DFT results

[the study of doping limits (r2SCAN, against HSE06's band edges)] CaAl2Si2-type BaCd₂As₂: n-type Fermi-level limit below EC = -0.369 eV, p-type doping limit relative to the valence band maximum = -0.60 eV
[the study of doping limits (r2SCAN, against HSE06's band edges)] AgMg2GaS4 (space group I-42m): n-type Fermi-level limit below EC = 0.847 eV, p-type doping limit relative to the valence band maximum = 0.83 eV
[the study of doping limits (r2SCAN, against HSE06's band edges)] K2Cd2O3 (space group P21/c): n-type Fermi-level limit below EC = -0.93 eV, p-type doping limit relative to the valence band maximum = 0.80 eV
[the study of doping limits (r2SCAN, against HSE06's band edges)] Rb₂Ti₂O₅ (space group C2/m, no. 12): n-type Fermi-level limit below EC = -0.07 eV, p-type doping limit relative to the valence band maximum = 1.08 eV
[the study of doping limits (r2SCAN, against HSE06's band edges)] Mg₂CdZn₂S₅ (space group I4̄m2, no. 119): n-type Fermi-level limit below EC = -0.06 eV, p-type doping limit relative to the valence band maximum = 0.16 eV, larger of the doping-limit offsets EC − E_lim(n) and E_lim(p) − EV = 0.16 eV
[the study of doping limits (r2SCAN, against HSE06's band edges)] Cu₂InAlSe₂S₂ (space group P1, no. 1): n-type Fermi-level limit below EC = 0.42 eV, p-type doping limit relative to the valence band maximum = -0.17 eV, larger of the doping-limit offsets EC − E_lim(n) and E_lim(p) − EV = 0.42 eV
[the study of doping limits (r2SCAN, against HSE06's band edges)] Al₂S₃ (space group R3̄c, no. 167): n-type Fermi-level limit below EC = 0.64 eV, p-type doping limit relative to the valence band maximum = 0.50 eV, larger of the doping-limit offsets EC − E_lim(n) and E_lim(p) − EV = 0.64 eV
[the study of doping limits (r2SCAN, against HSE06's band edges)] Ba₃In₂O₆ (space group I4/mmm, no. 139): n-type Fermi-level limit below EC = -0.29 eV, p-type doping limit relative to the valence band maximum = 0.50 eV
[the study of doping limits (r2SCAN+rVV10, against HSE06's band edges)] CdZnGe₂As₄ (space group I4̄, no. 82): n-type Fermi-level limit below EC = -0.15 eV, p-type doping limit relative to the valence band maximum = -0.11 eV, lower of the n-type and p-type doping limits = -0.15 eV
[the study of doping limits (r2SCAN, against HSE06's band edges)] sphalerite (ZnS): n-type Fermi-level limit below EC = 0.11 eV, p-type doping limit relative to the valence band maximum = -0.36 eV
[the study of doping limits (r2SCAN+rVV10, against HSE06's band edges)] GaAl4Sb5 (space group Imm2): n-type Fermi-level limit below EC = 0.07 eV, p-type doping limit relative to the valence band maximum = -0.56 eV